DFT results

thallium(I) dihydrogen phosphate in P-1 | r2SCAN | r2SCAN band gap without spin-orbit coupling: 4.56 eV
beta-WLa2O6 | r2SCAN | r2SCAN band gap without spin-orbit coupling: 3.72 eV
Cs2TiF6 in Fm-3m | r2SCAN | r2SCAN band gap without spin-orbit coupling: 5.68 eV
BiGaWO6 in P-31c | r2SCAN | r2SCAN band gap without spin-orbit coupling: 1.86 eV
ZrLa3Rb3Se8 in R-3m | r2SCAN | r2SCAN band gap without spin-orbit coupling: 2.06 eV
C14H26MgO20S2 in P-1 | r2SCAN | r2SCAN band gap without spin-orbit coupling: 3.21 eV
K3AlP2O8 in C2/m | r2SCAN | r2SCAN band gap without spin-orbit coupling: 5.99 eV
C5H5AgN2O4 in C2/c | r2SCAN | r2SCAN band gap without spin-orbit coupling: 2.87 eV